First-principles data

Crystal & Space group & Functional & Result \\
\hline
ZnAg3Y2 & Fmmm & r2SCAN & interband ε2 (3 eV) 6.0; interband ε2 (5 eV) 5.2 \\
GaRhMgSc & F-43m & r2SCAN & interband ε2 (3 eV) 9.0; interband ε2 (5 eV) 8.8 \\
elemental magnesium & P63/mmc & r2SCAN & interband ε2 (3 eV) 1.9; interband ε2 (5 eV) 0.33 \\
BaAu4In3 & P4/mmm & r2SCAN & interband ε2 (3 eV) 4.6; interband ε2 (5 eV) 4.7 \\
PtPd2CdO6 & Cmmm & r2SCAN & interband ε2 (0.5 eV) 8.5; interband ε2 (0.75 eV) 10; interband ε2 (1 eV) 3.3; interband ε2 (1.25 eV) 17; interband ε2 (1.5 eV) 13; interband ε2 (2 eV) 16 \\
Hf2CuB2 & Cmmm & r2SCAN & interband ε2 (3 eV) 11; interband ε2 (5 eV) 10 \\
Ga2Pd3Sr & P6/mmm & r2SCAN & interband ε2 (3 eV) 6.9; interband ε2 (5 eV) 5.5 \\
Ti3Pd5 & Ibam & r2SCAN & interband ε2 (3 eV) 20; interband ε2 (5 eV) 10 \\
ZnFeZr2 & P4/mmm & r2SCAN & interband ε2 (0.5 eV) 50; interband ε2 (0.75 eV) 43; interband ε2 (1 eV) 33; interband ε2 (1.25 eV) 25; interband ε2 (1.5 eV) 19; interband ε2 (2 eV) 18 \\
In4NiY & Cmcm & r2SCAN & interband ε2 (3 eV) 17; interband ε2 (5 eV) 6.8 \\
Ag4Y3Si4 & Immm & r2SCAN & interband ε2 (3 eV) 17; interband ε2 (5 eV) 8.0 \\
CrMn6SnN2 & P4/mmm & r2SCAN & interband ε2 (3 eV) 12; interband ε2 (5 eV) 8.7 \\
PtNi4Mn & Cmmm & r2SCAN & interband ε2 (3 eV) 15; interband ε2 (5 eV) 5.6 \\
Sc5Mg2Ni2Cu & P4/mbm & r2SCAN & interband ε2 (0.5 eV) 88; interband ε2 (0.75 eV) 56; interband ε2 (1 eV) 33; interband ε2 (1.25 eV) 23; interband ε2 (1.5 eV) 18; interband ε2 (2 eV) 13 \\
CaNiGe3 & I4mm & r2SCAN & interband ε2 (3 eV) 16; interband ε2 (5 eV) 8.7 \\
InAgCa & Pnma & r2SCAN & interband ε2 (3 eV) 6.7; interband ε2 (5 eV) 3.7 \\